First-principles data

## amorphous In-Ga-Zn oxide (In:Ga:Zn = 2:3:1), Ga atom (bonded to 4 O at 1.83 to 1.86 Å), defect-free, quenched sample 8
r2SCAN meta-GGA results
remark: such values missed their lab check; a learned potential made the glass
quadrupole coupling C_Q of ⁷¹Ga: 10.2 MHz
field-gradient asymmetry η: 0.55

## β-Ga2O3 (C2/m), Na on Ga's site, on the Ga site with 6 O neighbours at a mean 2.00 Å, net spin 2 μB at charge +2 and 1 μB at charge +1
DD-r2SCAN results
mass-weighted displacement ΔQ between the charge states (+2/+1): 2.47 amu^½ Å
largest displacement of an atom between the charge states (+2/+1): 0.18 Å

## Se on Si's site near the interface of pseudomorphic Si0.75Ge0.25 on Si(001), site with 4 bonded Si neighbours, 2.0 Å into Si from interface 1
HSE06 hybrid DFT results
remark: one site in one model; shallow levels aren't counted
stable charge with the Fermi level at the VBM of Si0.75Ge0.25: 2 e
stable charge with the Fermi level at the CBM of Si0.75Ge0.25: 0.00 e

## monoclinic O₂Zr (P2₁/c), vanadium dopant on a zirconium site, q = 0, S = 1/2, approximately C1 symmetry
HSE06 hybrid DFT results
net spin on all the O atoms: -0.02 electrons
net spin on all the V atoms: 1.00 electrons
net spin on all the Zr atoms: 0.01 electrons

## cubic AlRh (Pm3̄m), vacancy-mediated migration of ruthenium, from Ru_Al plus V_Al, ground-state pair has Ru moved to the Rh sublattice, rich-limit chemical potentials from the elements or vanishing vacancy formation energy, competing compounds neglected
RPBE on r2SCAN geometries results
remark: the same calculation in r2SCAN missed its lab check; an upper bound; diffusion in real samples may be far faster
activation energy of diffusion with equilibrium vacancies (Rh-rich): 1.86 eV
activation energy of diffusion with equilibrium vacancies (Al-rich): 3.44 eV

## dissociation of adsorbed Pt(CH₂CHCH₂) into Pt* and CH₂CHCH₂* on Pt(111)
optB88-vdW//rev-vdW-DF2 results
remark: the same calculation in rev-vdW-DF2 missed its lab check
activation barrier from the adsorbed reactant: 0.77 eV

## amorphous indium zinc oxide with an atomic In:Zn ratio of 1:1, Zn atom (bonded to 5 O; to 4 O without the defect; 3.34 Å from the defect) at an O vacancy (charge +2; the missing O was bonded to 2 In and 2 Zn; nearest metals In at 2.1 Å, In at 2.2 Å, Zn at 2.4 Å, Zn at 2.7 Å and Zn at 3.3 Å)
r2SCAN meta-GGA results
remark: not checked against measurements; a learned potential made the glass; without the cell's charged background, about 0.2 eV higher per unit of positive charge; with the core hole its sign may differ
initial-state Zn 1s binding-energy shift (relative to its element's mean in the defect-free film): 0.04 eV
initial-state Zn 1s binding-energy shift (relative to the same atom without the defect): -0.20 eV

## amorphous 3:2:1 indium-gallium-zinc oxide, O atom (bonded to 2 In and 2 Ga; 3.78 Å from the defect) at interstitial H (charge +1; as a hydroxyl; nearest metals Ga at 2.5 Å, In at 2.6 Å, In at 2.8 Å, In at 3.1 Å and In at 3.3 Å)
r2SCAN meta-GGA results
remark: not checked against measurements; a learned potential made the glass; without the cell's charged background, about 0.2 eV higher per unit of positive charge; with the core hole its sign may differ
initial-state O 1s binding-energy shift (relative to its element's mean in the defect-free film): 1.10 eV
initial-state O 1s binding-energy shift (relative to the same atom without the defect): 0.36 eV

## V_O+F near the SiO₂/4H-SiC polar-face interfaces, a-SiO₂, 5.0 Å from interface 1 with the Si-terminated (0001) face of 4H-SiC
HSE06 hybrid DFT results
remark: one site in one model; shallow levels aren't counted
stable charge with the Fermi level at the VBM of 4H-SiC: 1 e
stable charge with the Fermi level at the CBM of 4H-SiC: -1 e

## gaseous AsH2(NH2), name: aminoarsine
binary-encounter-Bethe (BEB) theory on G0W0 levels//ωB97X-D3(BJ) results
remark: this method missed its lab check
peak total electron-impact ionization cross section: 7.76 Å²

## AlSb (F-43m) with Si on 3.12% of the Sb sites (5.4×10²⁰ cm⁻³), periodic array of neutral dopants, at the undoped r2SCAN+rVV10 lattice, no spin-orbit coupling
LAK on r2SCAN geometries results
remark: the same calculation in HSE06 missed its lab check
optical effective mass (undoped host with as many holes in rigid bands): 0.421 m_e
unscreened plasma energy (undoped host with as many holes in rigid bands): 1.32 eV

## Si(110), with one H on each top Si atom, then modified (added HCl: 2.4 per nm²), recoil ejection of Cl from the surface, kick along the outward normal to the Cl atom, which has 1 Cl-Si bond to the surface and lies 1.01 Å below the highest atom, 1.25 nm² cell at 0 K
r2SCAN meta-GGA results
length of its Cl-Si bond to the surface (before the kick): 2.06 Å
Bader charge of the kicked Cl (before the kick): -0.75 e